Calculated properties

gold aluminum selenide (Au6AlSe2) (P21/m) by GGA-PBEsol → formation energy from the elements -0.1 eV/atom
NaHf7Si7Te7 (C2/c) by r2SCAN meta-GGA → formation energy from the elements -0.8 eV/atom
magnesium zirconium titanium nitride (MgZr2TiN4) (R-3m) by MS2 → formation energy from the elements -1.6 eV/atom
PbGe2O6 (P-31m) by r2SCAN+rVV10 → formation energy from the elements -1.6 eV/atom
lanthanum tin oxide (La2SnO5) (Pnma) by HSE06 hybrid DFT → formation energy from the elements -2.9 eV/atom
Ba2MgPoO6 (Fm-3m) by r2SCAN meta-GGA → formation energy from the elements -2.3 eV/atom
Rb4Sr2ZrNbO7N (Pc) by r2SCAN+rVV10 → formation energy from the elements -2.5 eV/atom
LaInTeO6 (P-31c) by r2SCAN meta-GGA → formation energy from the elements -2.2 eV/atom
yttrium palladium hydride (Y2Pd3H9) (P6/mmm) by r2SCAN meta-GGA → formation energy from the elements -0.3 eV/atom
Zr-Rh-Ga compound Zr6RhGa2 (P-62m) by r2SCAN meta-GGA → formation energy from the elements -0.5 eV/atom
Co-Rh-Pt compound Co2RhPt (P4/mmm) by r2SCAN meta-GGA → formation energy from the elements -0.1 eV/atom
Tl2CdO2 (R-3m) by HSEsol → formation energy from the elements -0.7 eV/atom
Cu2ZnSiTeSe3 (Cm) by r2SCAN meta-GGA → formation energy from the elements -0.4 eV/atom
KNaTa2O6 (R3m) by HSE06 hybrid DFT → formation energy from the elements -2.7 eV/atom
strontium magnesium telluride (SrMgTe2) (Pnma) by r2SCAN+rVV10 → formation energy from the elements -1.5 eV/atom
In-Bi compound In3Bi (Pm-3m) by r2SCAN+rVV10 → formation energy from the elements 0.0 eV/atom
strontium yttrium oxide (SrY4O6) (Cmcm) by r2SCAN meta-GGA → formation energy from the elements -3.4 eV/atom
Ti-Fe-Al compound Ti2FeAl3 (P63/mmc) by r2SCAN meta-GGA → formation energy from the elements -0.4 eV/atom
Cu2Mg7O9 (I4/mmm) by r2SCAN+U → formation energy from the elements -2.5 eV/atom
hafnium tantalum boride (HfTaB4) (P6/mmm) by r2SCAN meta-GGA → formation energy from the elements -0.9 eV/atom
HeY8N8 (F-43m), no spin by r2SCAN meta-GGA → formation energy from the elements -1.7 eV/atom
platinum indium oxide (Pt2In2O7) (Fd-3m) by r2SCAN+U → formation energy from the elements -1.4 eV/atom
copper antimonide (Cu3Sb) (P21/c) by GGA-PBEsol → formation energy from the elements 0.1 eV/atom [lab value: Cu3Sb (phase not stated): formation enthalpy = -0.0271 eV/atom (298 K)]
Ba5CuO(PO4)3 (P63/m) by HSE06 hybrid DFT → formation energy from the elements -2.8 eV/atom
molybdenum oxide (MoO3) (P21212) by r2SCAN meta-GGA → formation energy from the elements -2.1 eV/atom [lab value: MoO3 (molybdite, Pnma): formation enthalpy = -745.2 kJ/mol (298 K)]
KB4CN3 (P-6m2) by r2SCAN meta-GGA → formation energy from the elements -1.0 eV/atom
Ti-V-Pt compound TiV3Pt8 (Amm2) by r2SCAN meta-GGA → formation energy from the elements -0.7 eV/atom
GeSi7C8 (R3m) by r2SCAN meta-GGA → formation energy from the elements -0.1 eV/atom
TiTaO3N (P21/c) by HSE06 hybrid DFT → formation energy from the elements -2.6 eV/atom
Cu2O3 (R-3c) by HSE06 hybrid DFT → formation energy from the elements -0.2 eV/atom
lead molybdenum sulfide (PbMo3S6) (P-6m2) by r2SCAN+rVV10 → formation energy from the elements -0.8 eV/atom
BaGeN2 (Cmce) by GGA-PBEsol → formation energy from the elements -0.6 eV/atom